Q: What does DFT (r2SCAN) give for an In atom (bonded to 6 O; 3.63 Å from the defect) at an O vacancy (charge 0; the missing O was bonded to 3 In and 1 Zn; nearest metals In at 1.3 Å, In at 2.1 Å, Zn at 2.2 Å, In at 2.9 Å and Ga at 3.0 Å) in InGaZnO4 in the amorphous phase (remark: not checked against measurements; a learned potential made the glass; with the core hole its sign may differ)?
A: The initial-state In 1s binding-energy shift (relative to its element's mean in the defect-free film) is -0.04 eV and the initial-state In 1s binding-energy shift (relative to the same atom without the defect) is 0.07 eV.